formula, symmetry, functional, remark, energy relative to the P-62c ordering [meV atom⁻¹]
Ga6IrTeSe, P-62m, BEEF-vdW, doubtful: it includes the strain energy of another functional's geometry, 0.461